First-principles data

| crystal | space group | system | measured | functional | remark | result |
|---|---|---|---|---|---|---|
| TaW3S7Te | P3m1 | - | - | HSE06+D3(BJ) | - | average DOS within approximately ±0.4 eV of the Fermi level 0.162 states/eV per atom |
| Zr | Fm3̄m | - | - | hybrid DFT (HSE06) | - | average DOS within approximately ±0.4 eV of the Fermi level 1.187 states/eV per atom |
| Hf₃Co₆B₃Si₂Ge | Fmm2 | biaxially strained by -1.5% in the (001) plane | - | r²SCAN+rVV10+SOC | - | average DOS within approximately ±0.4 eV of the Fermi level 0.433 states/eV per atom; elastic strain energy 6.944 meV per atom; average in-plane normal stress (+ tensile, − compressive) -6.535 GPa |
| Hf₆MoCo₅ | Immm | same cell size and shape as Ti₆MoCo₅ | - | DFT (PBEsol) | - | average DOS within approximately ±0.4 eV of the Fermi level 0.703 states/eV per atom |
| ScCoSiC | Pmc2₁ | - | - | DFT (LDA) | - | average DOS within approximately ±0.4 eV of the Fermi level 0.581 states/eV per atom |
| Ni₄CuAgIn₆ | P2/m | uniaxially strained by +1.6% along [100] | - | vdW-DF2 | - | average DOS within approximately ±0.4 eV of the Fermi level 0.459 states/eV per atom |
| Ag2CuAu9 | C2/m | +1.5% biaxial strain in the (100) plane | - | OFR2 | - | average DOS within approximately ±0.4 eV of the Fermi level 0.268 states/eV per atom |
| IrCoSi₄ | R3̄m | - | - | AM05 | - | average DOS within approximately ±0.4 eV of the Fermi level 0.342 states/eV per atom |
| Al₂OTeCl₂ | Pmmn | under 1 GPa | - | DFT (r2SCAN) | - | average DOS within approximately ±0.4 eV of the Fermi level 0.124 states/eV per atom |
| FeTe | Cmcm | same cell size and shape as VTe | unstrained FeTe (P4/nmm): ordered moment 2 μB (for Fe, approximate, slightly off-stoichiometric) | DFT (PBEsol) | - | average DOS within approximately ±0.4 eV of the Fermi level 1.528 states/eV per atom; highest spin magnetic moment among all atomic sites 2.457 μB |
| ordered Hf₁.₅Zr₀.₅O | C2/m | - | - | r²SCAN+D3(BJ) | - | average DOS within approximately ±0.4 eV of the Fermi level 0.352 states/eV per atom |
| ordered Mo₀.₅W₀.₅Pt₂Si₃ | Pm | (001) biaxial strain, ε∥ = -3%, ε⊥ = 0 | - | optB88-vdW | - | average DOS within approximately ±0.4 eV of the Fermi level 0.209 states/eV per atom |
| ZrV₂WN₂ | P4mm | - | - | HSE12s | - | average DOS within approximately ±0.4 eV of the Fermi level 0.393 states/eV per atom |
| Pt2NiAgCo8 | P2/m | on the lattice of Pt2NiAgCu8 | - | DFT (PBEsol) | - | average DOS within approximately ±0.4 eV of the Fermi level 1.152 states/eV per atom; spin polarization near the Fermi level -67.43 %; highest spin magnetic moment among all atomic sites 1.814 μB |
| Nb₄Mo₈IrRh₃ | Cm | (001) biaxial strain, ε∥ = +3%, ε⊥ = 0 | - | DFT (PBEsol) | - | average DOS within approximately ±0.4 eV of the Fermi level 1.143 states/eV per atom; elastic strain energy 50.82 meV per atom; average in-plane normal stress (+ tensile, − compressive) 16.13 GPa |
| Cu6ZnO8 | Fm-3m | - | - | OFR2 | - | average DOS within approximately ±0.4 eV of the Fermi level 0.464 states/eV per atom |
| FeCoPd₄Ni₁₀ | C2/m | - | - | optB86b-vdW | - | average DOS within approximately ±0.4 eV of the Fermi level 1.299 states/eV per atom; spin polarization near the Fermi level -50.32 %; highest spin magnetic moment among all atomic sites 2.679 μB |
| La₄BiS₇ | P4̄m2 | - | - | hybrid DFT (HSE06) | - | average DOS within approximately ±0.4 eV of the Fermi level 0.177 states/eV per atom |
| ordered Cu₂Zn₀.₅Cd₀.₅AlTe₄ | Amm2 | - | - | vdW-DF2 | - | average DOS within approximately ±0.4 eV of the Fermi level 0.471 states/eV per atom |
| B₂NAs | P3m1 | - | - | DFT (LDA) | - | average DOS within approximately ±0.4 eV of the Fermi level 0.204 states/eV per atom |
| Pd₅Ni₇ | Cmmm | - | - | hybrid DFT (HSE06) | doubtful: the cell isn't fully relaxed | average DOS within approximately ±0.4 eV of the Fermi level 0.331 states/eV per atom; spin polarization near the Fermi level -23.73 %; highest spin magnetic moment among all atomic sites 1.352 μB |
| Rh₄AuMg₃ | I4₁/amd | under 10 GPa | - | DFT (LDA) | - | average DOS within approximately ±0.4 eV of the Fermi level 0.808 states/eV per atom |
| La4Bi3Te | Fmmm | - | - | DFT (PBEsol) | - | average DOS within approximately ±0.4 eV of the Fermi level 0.360 states/eV per atom |
| Cr₃NiP₄ | Cc | - | - | DFT (PBEsol) | - | average DOS within approximately ±0.4 eV of the Fermi level 0.803 states/eV per atom; spin polarization near the Fermi level 1.89 %; highest spin magnetic moment among all atomic sites 0.850 μB; ΔE relative to the Pm configuration 33.89 meV per atom |
| Mn₂Ni₃AlS₈ | R3̄m | - | - | hybrid DFT (HSE06) | - | average DOS within approximately ±0.4 eV of the Fermi level 0.295 states/eV per atom; spin polarization near the Fermi level -64.31 %; highest spin magnetic moment among all atomic sites 4.351 μB |
| In4Al3NSb6 | R3m | - | - | DFT (PBEsol) | - | average DOS within approximately ±0.4 eV of the Fermi level 0.127 states/eV per atom |
| Ti₅CrMn₆ | Immm | under 5 GPa | - | mBEEF | - | average DOS within approximately ±0.4 eV of the Fermi level 0.932 states/eV per atom |
| Re4S5Se2Te | P3m1 | - | - | DFT (LDA) | - | average DOS within approximately ±0.4 eV of the Fermi level 0.813 states/eV per atom |
| La₄FeCuCo₂Ge₈ | Cm | biaxially strained by -4.5% in the (001) plane | - | DFT (PBEsol) | - | average DOS within approximately ±0.4 eV of the Fermi level 0.548 states/eV per atom; elastic strain energy 41.81 meV per atom; average in-plane normal stress (+ tensile, − compressive) -8.371 GPa |
| Pb₂CdSnTe₄ | Cccm | - | - | LAK | - | average DOS within approximately ±0.4 eV of the Fermi level 0.066 states/eV per atom |
| Y₆AlN₇ | I4/mmm | same cell size and shape as Sc₆AlN₇ | - | mBEEF | - | average DOS within approximately ±0.4 eV of the Fermi level 0.073 states/eV per atom |
| TiTa₂SnS₈ | P2/m | - | - | r²SCAN+D3(BJ) | - | average DOS within approximately ±0.4 eV of the Fermi level 0.449 states/eV per atom; arithmetic mean of the Voigt and Reuss shear moduli 28.16 GPa; E_VRH 68.46 GPa; Poisson's ratio (Voigt–Reuss–Hill average) 0.215 |